First-principles data

formula, space group, experimental value, method, remark, result
Fddd TiSi2 (001)/Pnma Sb2Se3 (100), -, -, r2SCAN+rVV10, this method failed a lab check: work of separation, separation work 1.07 J m⁻²
Al3Ta on amorphous SiO2, -, -, r2SCAN, a learned potential made the glass, eWF 3.89 eV; vacuum work function of the separated metal slab 4.23 eV; work of separation W_sep without relaxation 0.546 J m⁻²
Dy/AlAs (110) metal-semiconductor junction, -, -, r2SCAN with HSE06 band edges, this method failed a lab check: a barrier's change between two contacts on one III–V crystal; this method failed a lab check: a barrier's change between two nitrides or other such compounds on Si or Ge; 4f levels left out, Schottky barrier Φ_n 0.811 eV; Schottky barrier Φ_p 1.18 eV
orthorhombic zinc silicate (Zn2SiO4), "Pbca, #61", "Zn2SiO4 (willemite, R-3): band gap = 5.4 eV", HSE06, -, calculated minimum direct energy gap 4.65 eV